Simulation summary

PBEsol gives YLiGe (P63mc) (remark: without LO-TO splitting) a highest zone-center phonon of 463 cm⁻¹.

PBE predicts that CoAl (R-3m) (remark: doubtful) has a density of states within about 0.4 eV of the Fermi level of 0.450 states/eV per atom.